Computed values

TiN(111) + 1 ML O (next-layer N sites) + 1/3 ML H (on O), reaction O-[C5H13O2Si]* + MoO2Cl2 → O-MoO2Cl* + [C5H13O2Si]Cl at a full inhibitor layer of trimethoxy(propyl)silane (bound by Si(nPr)(OMe)3 + H* → SiC5H13O2* + CH4O; 1.8 per nm²), 1.62 nm² cell
functional: r2SCAN+rVV10
remark: not checked against measurements; a surface atom is drawn up, over an unknown barrier; from a constrained structure, not a true saddle; other bonds change too; the adsorbed precursor is ionized, so this holds only at about one per cell
activation energy from the adsorbed state: 0.96 eV

dimer-reconstructed Si(100)-(2×1) surface with each dimer atom capped by one H, etch step (*Si)SiH3 + H(g) → *Si• + SiH4(g) (H• breaking the last Si-Si back bond; once the site has reacted with 2 H2), 1.18 nm² cell
functional: r2SCAN+rVV10
remark: this method missed its lab check on barriers; no saddle was found; semilocal DFT tends to lower or remove radicals' barriers
energy barrier from the start of the reaction path: 0.00 eV
effective barrier including desorption, defined as the largest rise from any state to a later state: 0.25 eV

amorphous Si3N4 with 4.3 NH2 and 4.3 NH per nm², carrying the product of Mo(C6H6)2 → Mo(C6H6)* + C6H6, reaction Mo(C6H6)* + H2 → MoH(C6H6)* + H* (with that H on an atom that held the fragment, with further changes of bonds), 1.16 nm² cell
functional: r2SCAN+rVV10
remark: not checked against measurements; a lower path may exist; includes a rearrangement of the surface; its edge-sharing tetrahedra may be unusually reactive; one patch of a glass that a learned potential made; the adsorbed molecule has a nearly broken bond; the precursor's own reaction is doubtful; the slab has a lower form
activation energy from the adsorbed state: 1.50 eV

Ru(0001) + (2×2)-O_hcp at θ = 1/4, reaction SiMe3(NMe2) → SiMe3* + NMe2* (SiMe3(NMe2) = (dimethylamino)trimethylsilane), 1.01 nm² cell
functional: rev-vdW-DF2//r2SCAN+rVV10
remark: r2SCAN+rVV10 missed its lab check on barriers; a higher saddle may lie on the way
activation energy from the adsorbed state: 0.65 eV
ETS relative to the separated reactants: -0.25 eV

MgF2(110), ligand transfer F* + SiCl2(CH3)2 → Cl* + SiFCl(CH3)2, which hands Cl to a top Mg atom (originally bonded to 5 F), 1.58 nm² cell
functional: r2SCAN+rVV10
remark: this method missed its lab check on barriers
activation barrier relative to the adsorbed state: 0.90 eV
transition state energy with respect to the separated reactants: -0.15 eV
reverse activation energy from the adsorbed products: 0.81 eV

bare Cu(111), reaction SiMe3(NEt2) → C7H18NSi* + H* (by C-H scission; SiMe3(NEt2) = (diethylamino)trimethylsilane), 0.88 nm² cell
functional: optB88-vdW//r2SCAN+rVV10
remark: r2SCAN+rVV10 missed its lab check on barriers
activation energy from the adsorbed state: 0.74 eV
ETS relative to the separated reactants: -0.13 eV

α-cristobalite SiO2(101) with 4.9 Si-H per nm², etch step (*O)3SiH + HF(g) + H2O(g) → (*O)3SiF + H2(g) + H2O(g) (HF replacing H, with H2O as the proton's relay), 1.63 nm² cell
functional: HSE06-D3(BJ)//r2SCAN+rVV10 with a CCSD(T) cluster correction
remark: r2SCAN+rVV10 missed its lab check on barriers
activation barrier relative to the adsorbed reactants: 1.50 eV
TS energy relative to isolated reactants: 0.83 eV
reverse activation energy relative to the adsorbed products: 2.50 eV

H-covered Si(001)-2×1, strained by −3.0% in its plane, reaction Ge (second layer) + Si (top layer) → Ge (top layer) + Si (second layer) (direct exchange between the top two layers; the two bonded atoms swap places directly, with no adatom or vacancy to help), 2.22 nm² cell
functional: HSE06-D3(BJ)//r2SCAN+rVV10
remark: not checked against measurements
Ea: 3.41 eV
activation energy of the reverse reaction: 3.33 eV

bare W(110), reaction [S]* + Hf(NEtMe)4 → NEtMe* + [S]Hf(NEtMe)3* (Hf(NEtMe)4 = tetrakis(ethylmethylamido)hafnium) at a full inhibitor layer of butanethiol (bound by BuSH → C4H9* + S* + ½ H2; 2.7 per nm²), 1.48 nm² cell
functional: optB88-vdW//r2SCAN+rVV10
remark: not checked against measurements; an unconfirmed saddle; its electronic state is in doubt
activation energy from the adsorbed state: 1.47 eV

AlN(0001), with NH2 on three in four of the top Al atoms and NH3 on the rest, carrying the product of Mo(CO)6 → Mo(CO)5* + CO, reaction Mo(CO)5* + H2 → Mo(CO)4(H2)* + CO, 1.00 nm² cell
functional: optB88-vdW//r2SCAN+rVV10
remark: not checked against measurements; a lower path may exist; the ligand could probably leave far faster unaided; the polar slab has an unscreened field; the saddle may be that of another motion
activation energy from the adsorbed state: 1.41 eV
ETS relative to the separated reactants: 1.30 eV

hydrogenated amorphous silicon (a-Si:H) containing 10% hydrogen (H12Si108 supercell), reaction Si-Si + H2O → Si-OH + H-Si of one molecule with one Si-Si bond, at one 2.35 Å bond picked as typical, with the attacked Si bonded to 4 Si, and the leaving Si to 4 Si at angles of 98°, 100° and 102° to the bond
functional: r2SCAN+rVV10
remark: barely checked against measurements; a learned potential made the glass; other bonds change too; probably about 0.2 eV too low, to judge by coupled cluster on molecules; the highest of 3 saddles
ΔE‡ relative to the molecule's lowest minimum beside the bond: 0.90 eV

amorphous MoO3 with 4.1 × 10¹⁴ OH/cm² (model of Mo native oxide), reaction HfCp2Me2 → Hf(C5H5)2Me* + Me* (HfCp2Me2 = bis(cyclopentadienyl)dimethylhafnium), 1.46 nm² cell
functional: rev-vdW-DF2//r2SCAN+rVV10
remark: r2SCAN+rVV10 missed its lab check on barriers; from a constrained structure, not a true saddle; one patch of a glass that a learned potential made
activation energy from the adsorbed state: 0.78 eV
ETS relative to the separated reactants: 0.01 eV